Calculated properties

ordered Mg0.75Cd0.25Te [P-43m, #215], Ta substitutional on Cd (Ta_Cd), an ordered alloy | DD-RSH-CAM | shortest Ta–Te bond length, q = +3 2.60 Å | Ta off-site displacement, q = +3 0.03 Å | shortest Ta–Te bond length, q = +1 2.76 Å | Ta off-site displacement, q = +1 0.01 Å | shortest Ta–Te bond length, q = 0 2.79 Å | Ta off-site displacement, q = 0 0.10 Å